Simulation summary

According to PBE, the Al₃Cu₂(101̄0) surface (P3̄m1) (10.8 Å film) has an E_surf of 1.37 J m⁻². According to SevenNet-l3i5 (machine-learned potential), the perovskite ScLaO₃(100) surface (5.8 Å film) has an E_surf of 0.95 J m⁻². According to PBE+D3, the wurtzite ZnS(112̄0) surface (P6₃mc) (3.8 Å film) (remark: doubtful: it includes the strain energy of another functional's geometry) has an E_surf of 0.62 J m⁻². At the MACE-MPA-0 (machine-learned potential) level, the (11-20) surface of TaNbCN (P3m1) (7.5 Å film) shows an E_surf of 2.39 J m⁻². At the PET-OMat-S (machine-learned potential) level, the (10-10) surface of InVC2 (P63mc) (8.9 Å film) shows an E_surf of 1.40 J m⁻². According to PET-MAD-S 1.6 (machine-learned potential), the trigonal Te(0001) surface (P3₁21) (7.9 Å film) has an E_surf of 0.52 J m⁻². According to MACE-MPA-0 (machine-learned potential), the hcp Tc(101̄0) surface (P6₃/mmc) (4.7 Å film) has an E_surf of 2.62 J m⁻². At the PBE level, the TaP₄(001) surface (C2/c) (11.1 Å film) (remark: doubtful: it includes the strain energy of another functional's geometry) shows an E_surf of 0.99 J m⁻².